Simulation summary

wurtzite GaN in P6_3mc, Ge–Mn complex (GeGa–MnGa), charge +1, spin 2, about C1 symmetry, nucleus: Ga with 4 N at 1.93 to 1.98 Å, 3.18 Å from the atom with the most spin | PBEsol on HSE06 geometries (remark: the isotropic part lacks core polarization) | Fermi contact term for ⁶⁹Ga: 20.9 MHz | dipolar hyperfine coupling T(⁶⁹Ga) (A∥ = A_iso + 2T): 1.17 MHz
bare Au(111), ordered monolayer of the alkyne C12H5F17 (R-C≡CH → RCC* + ½ H2, R = 1H,1H,2H,2H-perfluorodecyl), 3.43 molecules per nm², 1 per cell | rev-vdW-DF2 (remark: this kind of calculation missed its lab check; without the herringbone reconstruction) | monolayer thickness d between the uppermost atoms of the uncoated substrate and of the molecules, neglecting H: 13.7 angstrom